DFT results

Calculations on a (1 1 0) slab of hawleyite (cadmium sulfide) (10.5 Å thick film) with GGA-PBE yield a conduction band minimum below the vacuum level of 4.4 eV. In the lab, CdS (P63mc) shows an electron affinity of 4.5 eV. Calculations on a two-dimensional crystal of NiClBr (R3m) (number of layers: 1) with HSE (remark: doubtful) yield a VBM depth below vacuum of 7.2 eV. Calculations on a (111) thin film of indium (approximately 10 Å thick, with Pb on the outermost In sites) with DFT-LDA yield a workfunction of 4.0 eV. Calculations on a substitutional nickel impurity at the silver site (Ni_Ag) in NaCl-type silver chloride (substituted fraction x = 1/16) with SevenNet-0 (machine-learned potential) yield an energy of substitution of 0.5 eV. Calculations on ordered Sb2Te1.25S1.75 (Pm) with PET-MAD-S 1.6+D3(BJ) (machine-learned potential) yield a highest Gamma-point phonon wavenumber of the calculated cell of 321.1 cm^-1. Calculations on P substituting for Se in Cd2SSe (P-4m2) (1 in 8) with r²SCAN yield a lattice parameter along the a axis of 4.230 Å, a c of 6.002 Å, a mean dopant-site bond length (CN = 4) of 2.501 Å and a relative change in mean atomic volume of -0.810 %. Calculations on a (110) thin film of gallium nitride (~11 Å thick) with PBE+D4 yield a computed smallest direct gap of 1.608 eV. Calculations on the (11-20) surface of Li3ZnSn (R3m) (6.8 Å film) with GGA-PBE (remark: doubtful) yield a D(E) averaged from about 0.2 eV below to about 0.2 eV above EF of 0.260 states/eV per atom. With PBE+D3(BJ), we obtain for a substitutional phosphorus impurity at the sulfur site (P_S) (next to 3 W) in WVS4 (P-6m2) (x_P = 25%) a lattice parameter along the a axis of 3.161 Å, a c of 11.54 Å, a mean dopant-site bond length (CN = 3) of 2.422 Å and a relative change in mean atomic volume of -1.713 %. With GGA-PBEsol, we obtain for Cu2O (Pn-3m) (remark: doubtful: it includes the strain energy of another functional's geometry) a ΔEf of -0.3 eV/atom. Experiment gives Cu2O (Pn-3m) a formation enthalpy of -168.6 kJ/mol (cuprite, 298 K). Calculations on Ca2PdCd (Amm2) with revPBE yield a computed E_gap of 0.0 eV. With GGA-PBEsol, we obtain for the ordered InTe0.5S0.5(1 0 0) surface (Pmn2_1) (8.4 Å thick film) a VBM depth below vacuum of 5.3 eV.